Calculated properties

Compound	System	Functional	Remark	Transition level above valence band of In0.5Ga0.5As (+1/0) [eV]
Ge substituting for Ga near the interface of Al2O3 with the cation-terminated In0.5Ga0.5As(001) surface	depth 3.6 Å in In0.5Ga0.5As from interface 1, upper cation-terminated In0.5Ga0.5As(001)/Al2O3 interface	HISS	one site in one model; one charge is only metastable; the same calculation in HSE06 missed its lab check	1.40